{"formula": "tantalum niobium phosphide (TaNb3P4)", "sg": "No. 5", "xc": "WC", "remark": "doubtful: it includes the strain energy of another functional's geometry", "alloy formation enthalpy from the I41md parent compounds NbP and TaP [meV per atom]": -0.551}
{"formula": "tantalum niobium phosphide (TaNbP2)", "sg": "No. 7", "xc": "PBEsol", "alloy formation enthalpy from the I41md parent compounds NbP and TaP [meV per atom]": -1.586}
{"formula": "Ta3NbP4", "sg": "C2", "xc": "HSEsol", "remark": "doubtful: it includes the strain energy of another functional's geometry", "alloy formation enthalpy from the I41md parent compounds NbP and TaP [meV per atom]": -1.475}